Computed values

When a freestanding sheet of GeBi2Te4 (space group R-3m, #166) (2 layers) is calculated with HSE06 hybrid DFT, the E_vac − E_VBM is 5.17 eV.
When a freestanding sheet of Ga3TeSe2 is calculated with HSE06@PBE, the E_vac − E_VBM is 6.02 eV.
When the (110) surface of InN (space group F-43m) (16.1 Å film) is calculated with AM05, the E_vac − E_VBM is 5.12 eV.
We ran PBE+D3(BJ) on a freestanding sheet of Bi2Te3 and found that its E_vac − E_VBM is 5.44 eV.
We ran DFT (PBEsol) on a (111)-oriented C surface (space group Fd-3m, #227) (14.4 Å film, hydrogen-capped) and found that its E_vac − E_VBM is 3.48 eV.
We ran PBE0@PBE on a (010)-oriented Mg2ZnO3 surface (space group Immm, #71) (8.5 Å film) and found that its E_vac − E_VBM is 6.84 eV.
When a freestanding sheet of Hg3AsSe3SI (space group P63mc, #186) (1 layer) is calculated with r2SCAN+D3(BJ) (remark: doubtful), the E_vac − E_VBM is 5.97 eV.
We ran vdW-DF2 on a freestanding sheet of rhombohedral BN (3 layers) (remark: doubtful) and found that its E_vac − E_VBM is 5.88 eV.
When a (001)-oriented AlPO4 surface (space group P21, #4) (9.0 Å film) is calculated with WC, the E_vac − E_VBM is 7.84 eV.
When a freestanding sheet of B6C3SeS2 is calculated with PW91 (remark: doubtful), the E_vac − E_VBM is 4.80 eV.
We ran PBEsol+D3 on a (010)-oriented KNO3-IV surface (5.3 Å film) and found that its E_vac − E_VBM is 5.69 eV.
We ran DFT-LDA on a (001) thin film of PbTe (about 10 Å thick) and found that its E_vac − E_VBM is 4.75 eV.
We ran DFT (PBEsol) on a (110) film of BSb (about 8 Å thick, with N for the outermost Sb) and found that its E_vac − E_VBM is 5.46 eV.
When the (001) surface of karrooite (MgTi2O5) (space group Cmcm) (15.2 Å film) is calculated with DFT (PBEsol), the E_vac − E_VBM is 6.16 eV.
We ran AM05 on a (100)-oriented HfO2 surface (space group P42/nmc, #137) (7.1 Å film) and found that its E_vac − E_VBM is 5.67 eV.
We ran PBE+D3(BJ)+U on a freestanding sheet of ZnSn3O4 (space group I4mm, #107) (3 layers) (remark: doubtful) and found that its E_vac − E_VBM is 5.10 eV.
We ran PBE+D3(BJ) on a sheet of ZnCd3Se4 (space group I-42m) (1 layer) and found that its E_vac − E_VBM is 6.08 eV.
Experimentally, CaF2 (Fm-3m) has an ionisation energy of 11.96 eV (printed as work function, counted from valence band top). When a (010)-oriented cotunnite-type CaF2 surface (5.5 Å film) is calculated with PBE+D3(BJ), the E_vac − E_VBM is 8.52 eV.
When a (11-20) thin film of ordered In0.5Ga0.5N (about 8 Å thick (on the ordered crystal's own axes)) is calculated with DFT (PBEsol), the E_vac − E_VBM is 5.44 eV.
When the (10-10) surface of hexagonal-diamond Ge (space group P63/mmc) (13.9 Å film, hydrogen-capped) is calculated with SCAN, the E_vac − E_VBM is 4.37 eV.
When a (100)-oriented ordered In0.5Ga0.5S0.5Te0.5 surface (space group Pmn21, #31) (6.1 Å film) is calculated with DFT-LDA, the E_vac − E_VBM is 5.05 eV.
When a freestanding sheet of Sc2F3Br3 is calculated with DFT (PBE) (remark: doubtful), the E_vac − E_VBM is 6.25 eV.
We ran PBE+D3(BJ) on a (11-20)-oriented ordered Ga0.2Al0.8Sb surface (space group R3m, #160) (4.3 Å film) and found that its E_vac − E_VBM is 5.08 eV.
We ran DFT (PBE) on a (11-20)-oriented ordered In0.6Al0.4P0.6As0.4 surface (space group R3m, #160) (4.1 Å film) and found that its E_vac − E_VBM is 5.51 eV.
We ran r2SCAN meta-GGA on a sheet of Sn2S3Se and found that its E_vac − E_VBM is 6.54 eV.
We ran DFT (PBEsol) on a freestanding sheet of SnPtSe3S and found that its E_vac − E_VBM is 5.51 eV.
When a sheet of As2S3 (space group P-1) (2 layers) is calculated with r2SCAN meta-GGA, the E_vac − E_VBM is 5.77 eV.
We ran PBE0@PBE on a (110)-oriented ordered In0.5Al0.5N surface (space group I-42d, #122) (5.0 Å film) and found that its E_vac − E_VBM is 6.29 eV.
We ran DFT (PBE) on a (100)-oriented ordered Hf0.5Zr0.5O2 surface (space group P21, #4) (5.1 Å film) and found that its E_vac − E_VBM is 7.32 eV.
We ran r2SCAN meta-GGA on a (10-10)-oriented CsCaBr3 surface (space group P63/mmc, #194) (20.0 Å film) and found that its E_vac − E_VBM is 6.39 eV.
We ran LAK on a (11-20) film of AlBAs2 (about 9 Å thick ({110} on the underlying cubic axes), with P for the outermost As) and found that its E_vac − E_VBM is 5.27 eV.
When a (11-20)-oriented Na3I2Br surface (space group P-6m2, #187) (8.6 Å film) is calculated with PBE+D3(BJ), the E_vac − E_VBM is 5.95 eV.